V_O with added H near the a-SiO<sub>2</sub>/a-InGaZnO<sub>4</sub> interface, z = 2.2 Å into amorphous InGaZnO<sub>4</sub>, with z = 0 at interface 1 | DFT-HSE06 (remark: one site in one model; one charge is only metastable; the glass itself may hold the carrier; the passivant doesn't stay bonded at the defect; includes a wider rearrangement of the stack; its depth differs with its charge; this method missed its lab check) | +3/+1 CTL referenced to the VBM of amorphous InGaZnO<sub>4</sub> 2.71 eV
carbon-doped oxide (SiCOH) with two CH3 for every three Si (amorphous Si<sub>27</sub>C<sub>18</sub>O<sub>45</sub>H<sub>54</sub> model), reaction Si-O + HBr → Si-Br + H-O of one molecule with one Si-O bond, for the bond that gave the lowest TS in the search | rev-vdW-DF2 on r2SCAN+rVV10 geometries (remark: barely checked against measurements; the glass is a bond-switching model; probably about 0.2 eV too low, to judge by coupled cluster on molecules) | E<sub>TS</sub> − E(lowest state of the molecule beside the bond) 0.78 eV
dissociation step *Mo(CO)6 → *Mo(CO)5 + *CO on the (111) facet of Mo | harmonic transition-state theory on rev-vdW-DF2 (remark: this method missed its lab check on barriers) | log10 k<sub>fwd</sub> (s⁻¹) at 200 °C 11.8 | log10 k<sub>fwd</sub> (s⁻¹) at 300 °C 11.9 | log10 k<sub>fwd</sub> (s⁻¹) at 400 °C 12.1 | log10(k<sub>rev</sub>/s⁻¹) at 300 °C, per site at unit coverages 2.3 | base-10 logarithm of the reactive sticking coefficient at 300 °C 0.0
aminated monoclinic HfO2(001), with 3.8 bridging NH2 and 3.8 bridging OH per nm², etch step *Hf + *OH + HF(g) + NH3(g) → *Hf-F + H2O(g) + NH3(g) (HF turning OH into H2O, with NH3 as the proton's relay), 1.06 nm² cell | HSE06-D3(BJ)//r2SCAN+rVV10 (remark: not checked against measurements; other bonds change too; the barrier may be largely the molecule's release from another site; the surface is metastable, as it has a lower form) | reverse barrier from the adsorbed products 0.65 eV | overall activation barrier including product desorption (maximum energy increase from any state to a subsequent one) 1.50 eV
isolated neutral Zn–Nb diatomic system, spin treatment: unrestricted, state: lowest found | scalar-relativistic r2SCAN | N↑ − N↓ at 2.2 Å separation 5 | N↑ − N↓ at 2.4 Å separation 5 | N↑ − N↓ at 2.6 Å separation 5
gaseous MnBr2⁺, quintet, cation of: manganese dibromide | ωB97M-V//ωB97X-D3(BJ) (remark: spin-contaminated) | ΔE<sub>elec</sub> (septet minus quintet) 0.20 eV
am-InGaZnO<sub>4</sub>, Zn atom (bonded to 5 O; to 4 O without the defect; 3.96 Å from the defect) at interstitial H (charge -1; as H on metal; nearest metals Zn at 1.8 Å, Ga at 1.8 Å, In at 2.1 Å, In at 2.7 Å and Zn at 3.1 Å) | LAK on r2SCAN geometries (remark: such values missed their lab check; a learned potential made the glass; usually not the lowest form at this charge; the sign means little, as η is near 1) | C_Q(⁶⁷Zn) 16.4 MHz
beta-Ga<sub>2</sub>O<sub>3</sub> (space group #12), O site, CN = 4 | DFT-r2SCAN | minimum oxygen–gallium separation r<sub>min</sub> 1.87 Å | O–Ga stretching force constant for the nearest Ga atom 10.5 eV/Å² | O–Ga distance to the 2nd nearest Ga atom 2.01 Å | radial O–Ga force constant k<sub>r</sub> (2nd closest neighbouring Ga atom) 3.3 eV/Å² | O–Ga distance (3rd to 4th nearest Ga atoms) 2.08 Å | k<sub>stretch</sub>(O–Ga) for the 3rd–4th nearest Ga 1.2 eV/Å²
complex of an O vacancy and 2 substitutional La (replacing 2 neighboring Hf) close to the amorphous HfO<sub>2</sub>/amorphous In<sub>2</sub>O<sub>3</sub> interface, z = 5.4 Å into amorphous HfO<sub>2</sub>, with z = 0 at interface 1 | HISS (remark: one site in one model; shallow levels aren't counted) | q(E<sub>F</sub> = E<sub>VBM</sub>), a-In<sub>2</sub>O<sub>3</sub> 2 e | stable defect charge for the Fermi level at the bottom of the conduction band of amorphous In<sub>2</sub>O<sub>3</sub> 0.00 e
the reaction CH3N(CH)CH3* → CH3N(C)CH3* + H* on Al/Rh-terminated RhAl(110) | harmonic transition-state theory on r2SCAN+rVV10//rev-vdW-DF2 (remark: the same calculation in rev-vdW-DF2 missed its lab check on barriers) | log10 k<sub>fwd</sub> (s⁻¹) at 200 °C 9.6 | log10 k<sub>fwd</sub> (s⁻¹) at 300 °C 10.2 | log10 k<sub>fwd</sub> (s⁻¹) at 400 °C 10.6 | log10(k<sub>rev</sub>/s⁻¹) at 300 °C, per site at unit coverages 4.6
amorphous Si3N4 with 4.3 NH2 and 4.3 NH per nm², reaction N-H* + PCl3 → N-PCl2* + HCl, 1.16 nm² cell | r2SCAN+rVV10 (remark: not checked against measurements; its edge-sharing tetrahedra may be unusually reactive; one patch of a glass that a learned potential made; the adsorbed by-product has given its proton to another atom; the slab has a lower form) | ΔE, separated reactants → adsorbed products -2.02 eV | by-product desorption energy 1.32 eV
MoCl5 adsorbed on bare NiSi(010), in the setting Pnma, whose b is the shortest axis, coverage 0.89 per nm², intact | r2SCAN+rVV10 (remark: not checked against measurements; partly dissociated, with a bond stretched by over 18%; the thin slab distorts; the surface is metastable, as it has a lower form; at best metastable, as a reacted form is lower in r2SCAN+rVV10) | binding energy to the surface (negative if bound) -4.59 eV
rutile-structured TiO<sub>2</sub> with 1 bismuth substituted for titanium and 1 interstitially incorporated hydrogen per 8 formula units, configuration: lowest energy found, geometry: stress-free, space group: P1, axes: ideal rutile with a ≤ b, single domain, 0 K, fixed strain | r2SCAN+rVV10 with PBEsol's Born charges and ε∞ (remark: this method missed its lab check; the cell is polar, so this may be a frozen ferroelectric's response; undoped rutile TiO2 comes out much too soft) | minimum principal static relative permittivity 28.9 | middle eigenvalue of the static dielectric tensor 68.3 | largest principal component of the total (electronic + ionic) static dielectric tensor 81.1
Ta<sub>2</sub>N (space group #162), interstitial H diffusion, tunneling neglected, direction not specified | r2SCAN + harmonic transition-state theory (remark: not checked against measurements; reaching this path from the most stable site may cost more) | deuterium-to-hydrogen diffusivity ratio at 100 °C 1.64 | deuterium-to-hydrogen diffusivity ratio at 400 °C 1.01 | deuterium-to-hydrogen diffusivity ratio at 800 °C 0.83
bare (0001) surface of α-Al<sub>2</sub>O<sub>3</sub>, Hf atom (in HfI3; bonded to 3 I, and to 3 O of the surface) of reacted HfI4 (split into HfI3 (on Al and O) and I (on Al)), adsorption density 0.73 nm⁻² | PBEsol ΔSCF on r2SCAN+rVV10 geometries (remark: its lab check passed, but had no case like this; its calibration, in a metal, may not carry over; other products may be lower; less sure, as electrons probably drifted into a level that the hole pulls down; less sure for a transition metal in a compound) | binding energy E<sub>b</sub> of the hafnium 4f7/2 level with respect to the vacuum level of the surface without adsorbates (calibrated to one measured line) 22.38 eV
clean W(110), ordered monolayer of the carboxylic acid C9H18O2 (R-COOH → RCOO* + ½ H2, R = octyl), areal density 3.54 nm⁻², 1-molecule supercell | optB88-vdW on rev-vdW-DF2 geometries (remark: not checked against measurements; noisy by about 0.05 eV) | WF of the uncoated surface 5.06 eV
the gas-phase dissociative ionization e⁻ + SnO(OH) → Sn(OH) + O⁺ + 2 e⁻ | PBE0-D3(BJ)//ωB97X-D3(BJ) (remark: not checked against measurements) | thermodynamic threshold energy at 0 K 17.33 eV
polar dissociation of an isolated H<sub>2</sub>CS molecule to HCS⁺ and H⁻ by electron impact | ωB97M-V//ωB97X-D3(BJ) (remark: not checked against measurements) | thermodynamic threshold energy at 0 K 10.73 eV
Cu (space group Fm-3m), solute Al on the (111) surface, unreconstructed, with the B step (close-packed, with a triangular microfacet), on the vicinal (332) surface with terraces 11.7 Å wide, one Al per 7.6 Å of step, relative to Al in place of a top-layer Cu atom in the terrace's middle | RPBE on rescaled PBEsol geometries (remark: not checked against measurements; sensitive to the k-mesh) | site energy E<sub>site</sub> of an impurity substituting for a host Cu atom in the step-edge row 0.12 eV | substitutional site energy at a surface-layer Cu position at the step bottom 0.03 eV | E<sub>site</sub> (solute adatom attached to the step, μ_Cu = E<sub>bulk</sub> per atom) 0.58 eV | site energy as a terrace adatom (extra Cu atom referenced to the bulk) 1.23 eV
process TaI<sub>5</sub>(g) + e⁻ → TaI<sub>4</sub>(g) + I⁺(g) + 2e⁻ | PBE0-D3(BJ)//ωB97X-D3(BJ) (remark: not checked against measurements; includes a large, rough spin-orbit shift) | thermodynamic threshold energy at 0 K 12.38 eV
hexagonal BN, Cr<sub>B</sub> defect | DD-RSH-CAM | shortest Cr–N bond length, q = +1 1.76 Å | displacement of Cr from the lattice site in charge state +1 0.97 Å | shortest Cr–N bond length, q = 0 1.83 Å | displacement of Cr from the lattice site in charge state 0 1.02 Å | shortest Cr–N bond length, q = -1 1.90 Å | displacement of Cr from the lattice site in charge state -1 1.07 Å
a-In–Ga–Zn–O with cation ratio In:Ga:Zn = 4:2:3, O atom (bonded to 1 In and 2 Zn; to 1 In, 1 Ga and 2 Zn without the defect; 3.22 Å from the defect) at interstitial H (charge -1; as a hydroxyl; nearest metals Zn at 2.3 Å, Ga at 2.5 Å, Zn at 2.6 Å, In at 2.8 Å and Zn at 2.9 Å) | DFT-r2SCAN (remark: not checked against measurements; a learned potential made the glass; it may ionize in a larger cell; metals trap two of the electrons, and in HSE06 such forms are almost never as stable as charge +1; includes a lasting rearrangement of the glass; without the cell's charged background, about 0.2 eV higher per unit of positive charge; with the core hole its sign may differ) | O 1s binding energy shift without final-state effects, relative to the O average in the defect-free film -0.64 eV | initial-state ΔBE(O 1s) vs. the same atom without the defect -0.33 eV
reaction C2* → 2 C* on Ru/Si-terminated CsCl-type RuSi(110) | rev-vdW-DF2 (remark: not checked against measurements) | reaction energy at infinite separation of the adsorbed species 0.04 eV
BaAg<sub>5</sub> (space group #191), cell and coordinates from the r²SCAN meta-GGA | DFT-HSE06 | mean Fermi velocity v<sub>F</sub> 8.82 ×10⁵ m/s